r2SCAN+rVV10 with HSE06 band edges run on Al2O3(0001) (R-3c) covered by Te2O5(100) (P21), lattice match 3 finished: valence offset (film less substrate) = -0.0981 eV, conduction offset (film less substrate) = -4.96 eV